When Ag$_2$MgSiO$_4$ (I-4) is calculated with r2SCAN+rVV10, the ρ is 5.39 g cm⁻³, the E$_{compound}$ − E$_{competing}$ phases is 42 meV per atom and the cohesive energy is 5.01 eV atom⁻¹.
When V2CuC (P63/mmc) is calculated with r2SCAN meta-GGA, the ρ is 6.50 g cm⁻³, the E$_{compound}$ − E$_{competing}$ phases is 166 meV per atom, the cohesive energy is 5.48 eV atom⁻¹ and the density of states at the Fermi level is 0.81 per eV per atom.
When YInS$_3$ (Pnma) is calculated with r2SCAN meta-GGA, the ρ is 4.50 g cm⁻³, the E$_{compound}$ − E$_{competing}$ phases is 54 meV per atom and the cohesive energy is 4.61 eV atom⁻¹.
When V$_4$Ga$_3$ (I4/mmm) is calculated with r2SCAN meta-GGA, the ρ is 6.77 g cm⁻³, the E$_{compound}$ − E$_{competing}$ phases is 75 meV per atom, the cohesive energy is 4.11 eV atom⁻¹ and the density of states at the Fermi level is 0.76 per eV per atom.
We ran r2SCAN+rVV10 on Y3CuSnSe7 (P63) and found that its ρ is 5.77 g cm⁻³, its E$_{compound}$ − E$_{competing}$ phases is 12 meV per atom and its cohesive energy is 4.80 eV atom⁻¹. When it is measured, the density is 5.8564 g/cm³ (hexagonal, calculated from X-ray cell).
We ran r2SCAN meta-GGA on Sr$_2$Nb$_2$O$_7$ (C2/m) and found that its ρ is 4.00 g cm⁻³, its E$_{compound}$ − E$_{competing}$ phases is 75 meV per atom and its cohesive energy is 6.43 eV atom⁻¹. Experiment gives Sr2Nb2O7 (Cmc21) a density of 5.1 g/cm³ (X-ray density).
When Li$_2$BaTe$_2$ (I4/mmm) is calculated with r2SCAN+rVV10, the ρ is 4.79 g cm⁻³, the E$_{compound}$ − E$_{competing}$ phases is 28 meV per atom and the cohesive energy is 3.62 eV atom⁻¹.
When Pt5Cu2Ge (Pbam) is calculated with r2SCAN meta-GGA, the ρ is 17.07 g cm⁻³, the E$_{compound}$ − E$_{competing}$ phases is 11 meV per atom, the cohesive energy is 5.26 eV atom⁻¹ and the density of states at the Fermi level is 0.65 per eV per atom.
We ran r2SCAN+U on Mg$_5$O$_2$(AsO$_4$)$_2$ (P-1) (spin polarization neglected) and found that its ρ is 3.50 g cm⁻³.
We ran r2SCAN meta-GGA on CaHg3 (P63/mmc) and found that its ρ is 10.89 g cm⁻³, its E$_{compound}$ − E$_{competing}$ phases is -27 meV per atom, its cohesive energy is 1.30 eV atom⁻¹ and its density of states at the Fermi level is 0.42 per eV per atom.
When SrCu$_5$P$_3$ (Cmcm) is calculated with r2SCAN meta-GGA, the ρ is 6.10 g cm⁻³, the E$_{compound}$ − E$_{competing}$ phases is -4 meV per atom, the cohesive energy is 3.91 eV atom⁻¹ and the density of states at the Fermi level is 0.35 per eV per atom.
When Fe$_2$Co$_2$Al$_7$ (C2/m) is calculated with r2SCAN meta-GGA, the ρ is 4.77 g cm⁻³, the E$_{compound}$ − E$_{competing}$ phases is 53 meV per atom, the cohesive energy is 4.29 eV atom⁻¹ and the density of states at the Fermi level is 0.20 per eV per atom.
We ran r2SCAN meta-GGA on PtGe$_2$ (Pnnm) and found that its ρ is 10.64 g cm⁻³, its E$_{compound}$ − E$_{competing}$ phases is 16 meV per atom, its cohesive energy is 4.80 eV atom⁻¹ and its density of states at the Fermi level is 0.34 per eV per atom.
We ran r2SCAN meta-GGA on C14 HfFe$_2$ (P6$_3$/mmc) and found that its ρ is 11.12 g cm⁻³, its E$_{compound}$ − E$_{competing}$ phases is 12 meV per atom, its cohesive energy is 5.50 eV atom⁻¹ and its density of states at the Fermi level is 0.52 per eV per atom.
When vacancy-ordered double perovskite Cs$_2$TeCl$_6$ (Fm-3m) is calculated with r2SCAN meta-GGA, the ρ is 3.40 g cm⁻³, the E$_{compound}$ − E$_{competing}$ phases is -95 meV per atom and the cohesive energy is 2.80 eV atom⁻¹. Measurements on Cs2TeCl6 (Fm-3m) find a density of 3.49 g/cm³ (K2PtCl6 type, 298 K, pycnometry in toluene).
When Tb$_7$Cu$_3$Te$_{12}$ (P1) is calculated with r2SCAN meta-GGA, the ρ is 6.83 g cm⁻³ and the E$_{compound}$ − E$_{competing}$ phases is 15 meV per atom.
When K$_2$Cu$_2$ThS$_4$ (C2/m) is calculated with r2SCAN+rVV10, the ρ is 4.60 g cm⁻³, the E$_{compound}$ − E$_{competing}$ phases is 0 meV per atom and the cohesive energy is 4.62 eV atom⁻¹.
We ran r2SCAN meta-GGA on ordered Cd$_{0.5}$Zn$_{0.5}$Te (I-42d) and found that its ρ is 5.67 g cm⁻³, its E$_{compound}$ − E$_{competing}$ phases is 5 meV per atom and its cohesive energy is 2.33 eV atom⁻¹.
We ran r2SCAN meta-GGA on NbPdSi (Pnma) and found that its ρ is 8.36 g cm⁻³, its E$_{compound}$ − E$_{competing}$ phases is -19 meV per atom, its cohesive energy is 5.78 eV atom⁻¹ and its density of states at the Fermi level is 0.55 per eV per atom.
When K2CoO2 (P21/c) is calculated with r2SCAN+U, the ρ is 2.95 g cm⁻³ and the E$_{compound}$ − E$_{competing}$ phases is 7 meV per atom.
We ran r2SCAN+U+rVV10 on Li2Co3O6 (Cc) and found that its ρ is 4.95 g cm⁻³ and its E$_{compound}$ − E$_{competing}$ phases is 52 meV per atom.
We ran r2SCAN+rVV10 on Ti$_3$CBi (Cmcm) and found that its ρ is 7.58 g cm⁻³, its E$_{compound}$ − E$_{competing}$ phases is -21 meV per atom, its cohesive energy is 5.62 eV atom⁻¹ and its density of states at the Fermi level is 0.57 per eV per atom.
We ran r2SCAN meta-GGA on La$_{11}$Mg$_9$Co$_4$ (Cmmm) and found that its ρ is 4.83 g cm⁻³, its E$_{compound}$ − E$_{competing}$ phases is 59 meV per atom, its cohesive energy is 3.28 eV atom⁻¹ and its density of states at the Fermi level is 0.71 per eV per atom.
When CdAsP (I2$_1$2$_1$2$_1$) is calculated with r2SCAN+rVV10, the ρ is 5.18 g cm⁻³, the E$_{compound}$ − E$_{competing}$ phases is 24 meV per atom and the cohesive energy is 2.78 eV atom⁻¹.